Task: estimate the vdW-DF-C09 result for La2CuSn6 in Amm2, no. 38 (remark: doubtful: it includes the strain energy of another functional's geometry).
Answer: formation energy per atom -0.5 eV atom⁻¹

Q: What does r2SCAN give for Sr3Sc2Cr2As2O5 in I4/mmm, no. 139 (remark: doubtful: it includes the strain energy of another functional's geometry)?
A: The formation energy per atom is -2.5 eV atom⁻¹.